First-principles data

We ran r2SCAN with spin–orbit coupling on K₂PaNbO₆ [P4mm] and found that its energy separation of the spin-split valence bands is 130 meV, its VB spin-splitting coefficient α is 0.59 eV Å and its CB spin splitting is 53 meV.
When SrCu₄Sn [F-43m] is calculated with r2SCAN with spin–orbit coupling, the energy separation of the spin-split valence bands is 6 meV, the CB spin splitting is 4 meV and the k-linear conduction-band spin-splitting coefficient is 0.33 eV Å.
When C₂₆H₃₄N₂O₄ [P1] is calculated with r2SCAN with spin–orbit coupling, the energy separation of the spin-split valence bands is 1 meV and the CB spin splitting is 0.00 meV.
When C13H10I2N2O [C2/c] is calculated with r2SCAN with spin–orbit coupling, the energy separation of the spin-split valence bands is 0.00 meV, the VB spin-splitting coefficient α is 0.00 eV Å, the CB spin splitting is 0.00 meV and the k-linear conduction-band spin-splitting coefficient is 0.00 eV Å.
When Ba3(AsO4)2 [R-3m] is calculated with r2SCAN with spin–orbit coupling, the energy separation of the spin-split valence bands is 0.00 meV, the VB spin-splitting coefficient α is 0.00 eV Å, the CB spin splitting is 0.00 meV and the k-linear conduction-band spin-splitting coefficient is 0.00 eV Å.
We ran r2SCAN with spin–orbit coupling on Tl₃Sc(PO₄)₂ [P-3m1] and found that its energy separation of the spin-split valence bands is 0.00 meV, its VB spin-splitting coefficient α is 0.00 eV Å, its CB spin splitting is 0.00 meV and its k-linear conduction-band spin-splitting coefficient is 0.00 eV Å.
We ran r2SCAN with spin–orbit coupling on KTlSe₃ [Cmc2₁] and found that its energy separation of the spin-split valence bands is 14 meV and its CB spin splitting is 160 meV.
When CdGaAlS₄ [I-4] is calculated with r2SCAN with spin–orbit coupling, the energy separation of the spin-split valence bands is 0.00 meV and the CB spin splitting is 0.00 meV.
We ran r2SCAN with spin–orbit coupling on BaZnOTe [P3m1] and found that its energy separation of the spin-split valence bands is 0.00 meV, its CB spin splitting is 7 meV and its k-linear conduction-band spin-splitting coefficient is 0.40 eV Å.
We ran r2SCAN with spin–orbit coupling on C7H5CaNO5 [P21/c] and found that its energy separation of the spin-split valence bands is 0.00 meV, its VB spin-splitting coefficient α is 0.00 eV Å, its CB spin splitting is 0.00 meV and its k-linear conduction-band spin-splitting coefficient is 0.00 eV Å.
When Ba₂Cd₂O₂TeSe [P3m1] is calculated with r2SCAN with spin–orbit coupling, the energy separation of the spin-split valence bands is 0.00 meV, the CB spin splitting is 0.00 meV and the k-linear conduction-band spin-splitting coefficient is 0.18 eV Å.
We ran r2SCAN with spin–orbit coupling on RbSrSb [Pnma] and found that its energy separation of the spin-split valence bands is 0.00 meV, its VB spin-splitting coefficient α is 0.00 eV Å, its CB spin splitting is 0.00 meV and its k-linear conduction-band spin-splitting coefficient is 0.00 eV Å.